First-principles data

Within GGA-PBEsol, tetragonal intermetallic WPd8 (I4/mmm) is found to have an enthalpy of formation of -0.1 eV per atom. Within DFT-LDA, rhombohedral CsHSe (R3m) (remark: doubtful: it relaxed to a cell whose proportions differ from the given one's by over 8%) is found to have an enthalpy of formation of -0.9 eV per atom. As measured, CsHSe (Pm-3m) has a formation enthalpy of -36.7 kcal/mol (298 K). triclinic ordered LaSe0.75S1.25 (P1) was studied in MS1 (remark: doubtful: it includes the strain energy of another functional's geometry), where its enthalpy of formation equals -1.9 eV per atom. YPdZn (P-62m) was studied in r²SCAN, where its enthalpy of formation equals -0.8 eV per atom. triclinic CuC3NH4I (P-1) was studied in r2SCAN+D4+SOC (remark: doubtful: it includes the strain energy of another functional's geometry), where its enthalpy of formation equals -0.2 eV per atom. orthorhombic ordered PbSe0.8Te0.2 (Immm) was studied in GGA-PBEsol, where its enthalpy of formation equals -0.5 eV per atom. Ge5Si (P-62m) was studied in GGA-PBEsol, where its enthalpy of formation equals 0.0 eV per atom. A sheet of Hf2Sn3Se10 (C2/m) (1 layer) was studied in HSE06+D3(BJ) (remark: doubtful: it includes the strain energy of another functional's geometry), where its enthalpy of formation equals -0.7 eV per atom. Within PET-OMat-S (machine-learned potential), tetragonal intermetallic FePt4Pd (P4/mmm) is found to have an enthalpy of formation of -0.1 eV per atom. Within vdW-DF-cx, rhombohedral Sr4Te3 (strontium telluride) (R-3m) (remark: doubtful: it includes the strain energy of another functional's geometry) is found to have an enthalpy of formation of -1.5 eV per atom. Within r2SCAN+rVV10+SOC, tetragonal IrPtGe4 (iridium platinum germanide) (I4_1/amd) (remark: doubtful: it includes the strain energy of another functional's geometry) is found to have an enthalpy of formation of -0.3 eV per atom. Within GGA-PBEsol, Ni3In4 (C2/m) is found to have an enthalpy of formation of -0.1 eV per atom. cubic intermetallic Pd2ZnIn (Fm-3m) was studied in DFT-LDA, where its enthalpy of formation equals -0.5 eV per atom. Within r2SCAN+D3(BJ), orthorhombic SrSnO2 (strontium tin oxide) (Pmmn) is found to have an enthalpy of formation of -2.2 eV per atom. rhombohedral intermetallic Hf6Zn7 (R-3m) was studied in r²SCAN, where its enthalpy of formation equals -0.2 eV per atom. Within rev-vdW-DF2, monoclinic Hg4O8STe (P2) is found to have an enthalpy of formation of -0.8 eV per atom. orthorhombic intermetallic Pd11PtAl4 (Amm2) was studied in PET-OMat-S (machine-learned potential), where its enthalpy of formation equals -0.7 eV per atom. rhombohedral Al4Zr2TiO12 (aluminum zirconium titanium oxide) (R-3) was studied in r²SCAN, where its enthalpy of formation equals -3.4 eV per atom. Within GAM, triclinic ZnCu2Al2Te6 (zinc copper aluminum telluride) (P1) (remark: doubtful: it includes the strain energy of another functional's geometry) is found to have an enthalpy of formation of 0.1 eV per atom. Within r2SCAN+D3(BJ)+SOC, SnHg3Se4 (Pmn21) (remark: doubtful: it includes the strain energy of another functional's geometry) is found to have an enthalpy of formation of -0.2 eV per atom. monoclinic Hg2STe3Zn2 (Cm) was studied in DFT-LDA (remark: doubtful: it includes the strain energy of another functional's geometry), where its enthalpy of formation equals -0.3 eV per atom. orthorhombic AsLi2S2Se2Tl (Fmm2) was studied in GGA-PBEsol, where its enthalpy of formation equals -0.6 eV per atom. Within HSE, trigonal RbK2Nb3O9 (rubidium potassium niobium oxide) (P3m1) is found to have an enthalpy of formation of -2.6 eV per atom. hexagonal Ge2Pd6S (P-62m) was studied in r2SCAN+SOC (remark: doubtful: it includes the strain energy of another functional's geometry), where its enthalpy of formation equals -0.4 eV per atom. Within PET-OMAD-S (machine-learned potential), trigonal intermetallic La3In2Ga (P-3m1) is found to have an enthalpy of formation of -0.5 eV per atom. Rb2Au2SeTe (Amm2) was studied in GGA-PBEsol, where its enthalpy of formation equals -0.6 eV per atom. TiWMo4Cr2C8 (Fmm2) was studied in mBEEF (remark: doubtful: it includes the strain energy of another functional's geometry), where its enthalpy of formation equals 0.0 eV per atom. monoclinic Hg5Se4Te4Zn3 (Cm) was studied in DFT-LDA (remark: doubtful: it includes the strain energy of another functional's geometry), where its enthalpy of formation equals -0.3 eV per atom. Within SOGGA, tetragonal Nb4NiPt3Si8 (niobium nickel platinum silicide) (I-42m) is found to have an enthalpy of formation of -0.7 eV per atom. Within r2SCAN+SOC, tetragonal Be4CdTe5 (beryllium cadmium telluride) (I-4m2) (remark: doubtful: it includes the strain energy of another functional's geometry) is found to have an enthalpy of formation of -0.4 eV per atom. Within PET-OMat-S (machine-learned potential), monoclinic intermetallic MgSc5Cu4Ni2 (Cm) is found to have an enthalpy of formation of -0.3 eV per atom. Within PET-MAD-S 1.6 (machine-learned potential), Al2Se2S (P1) is found to have an enthalpy of formation of -1.1 eV per atom.